Simulation summary

## MoVS₂Se₂ (P-6m2)
rev-vdW-DF2 results
N(E) within ~0.4 eV of E_F: 0.447 states/eV per atom
spin polarization P close to the Fermi level: -17.30 %
maximum site-projected spin moment: 0.636 μ_B

## indium(III) telluride (In₂Te₃) (C2/m)
HSE06+D3 results
calculated band-gap energy: 1.39 eV
measured: In2Te3 (F-43m): band gap 1.0 eV (298 K)

## V4CrIr5 (P4/mmm), (110) surface, 7.6 Å film
DFT (PBEsol) results
surface energy σ: 3.44 J m⁻²

## ScBiO₄ (Cmmm)
MACE-MPA-0 (machine-learned potential) results
K_0: 141 GPa

## CsThS₂F (P2₁/m)
PET-MAD-S 1.6 (machine-learned potential) results
volume per atom: 32.0 Å³/atom

## Ca2Mg4Zn (R-3m), (0001) surface, 22.2 Å film
vdW-DF2 results
N(E) within ~0.2 eV of E_F: 0.628 states/eV per atom

## Ti3Nb3Ge2Si (P-62m), (10-10) surface, 5.9 Å film
DFT (r2SCAN) results
N(E) within ~0.2 eV of E_F: 1.082 states/eV per atom

## Ca₂ZnGa₆ (C2/m), (110)-oriented surface, 10.1 Å thick
r2SCAN+D3(BJ) results
N(E) within ~0.2 eV of E_F: 0.340 states/eV per atom

## cobalt distannide (CoSn₂) (I4/mcm), antimony incorporated on the tin sublattice, substituted fraction x = 1/16
r2SCAN+rVV10 results
substitution energy: 0.21 eV

## beryllium oxide (BeO) (P6₃/m), (0001)-oriented surface, 5.5 Å thick
DFT (r2SCAN) results
electron affinity (EA): 1.28 eV
measured: BeO (P63mc): electron affinity 1.5 eV

## TlInBr₃ (R3), mercury incorporated on the indium sublattice (site 2 of 2), substituted fraction x = 1/6
DFT (r2SCAN) results
cell parameter a: 7.851 Å
unit cell dimension c: 20.14 Å
avg. dopant–NN distance (6 neighbors): 2.885 Å
change in average atomic volume: -2.218 %

## Mg₃Pd (P6₃/mmc), (11-20)-oriented surface, 9.2 Å thick
hybrid DFT (HSE06) results
remark: doubtful
N(E) within ~0.2 eV of E_F: 0.415 states/eV per atom